DFT results

At the HSEsol level, CuAu-I GaAlAs2 shows a high-frequency dielectric constant of 9.44, a min. optical phonon freq. (Γ point) of 92 cm-1 and a highest zone-centre vibrational frequency including the LO shift of 402 cm-1. At the anisotropic Eliashberg theory in r2SCAN level, TiVC2 (space group R-3m) shows an anisotropic Eliashberg T_c (r2SCAN, with any spin-orbit correction) of 6.0 K. According to r²SCAN, SrMn3Al9 (space group C2/m) has a compression modulus of 78 GPa. According to r²SCAN, a (011)-oriented surface of SrRhCd (space group P21/c) has a γ_surf of 0.74 J/m^2. According to r2SCAN+DMFT at 600 K with a fixed double counting, paramagnetic, with an assumed rate for phonons, FeCo3Ge (space group Cmcm) has a dc resistivity ρ at T = 600 K (DMFT) of 142 μΩ·cm and a thermopower at 600 K from DMFT of -8.3 μV/K. According to HSE, CsTm2Cu3Se5 (space group Cmcm) (remark: 4f levels left out) has a computed energy gap of 2.15 eV. According to r²SCAN, LiAg6F12 (space group P-1) has a heat of formation of -1.46 eV atom⁻¹. According to r²SCAN, scandium chromite (space group R3c) has a shear modulus G of 98 GPa and a modulus of elasticity of 253 GPa. At the r²SCAN level, TiTa2C2 (space group C2/c) shows a compression modulus of 233 GPa. At the r2SCAN+rVV10 level, CdAlSbS (space group Pmn21) (temperature: 300) shows a κ_L along c at room temperature (r2SCAN-BTE) of 8.24 W/m·K. At the r²SCAN level, GaAl2N3 (space group Cm) shows a r2SCAN λ_ep at a hole doping of 0.1 h⁺/atom of 0.25, a logarithmic average phonon frequency ω_log at 0.1 holes per atom in r2SCAN of 35.6 meV, an anisotropic T_c at a doping of 0.1 holes per atom (r2SCAN) of 0.0 K and a r2SCAN superconducting transition temperature at a doping of 0.1 holes per atom of 0.0 K. At the r2SCAN+U+rVV10 level, In2V2O7 (space group Pnma) shows a shear modulus G of 82 GPa and a modulus of elasticity of 220 GPa.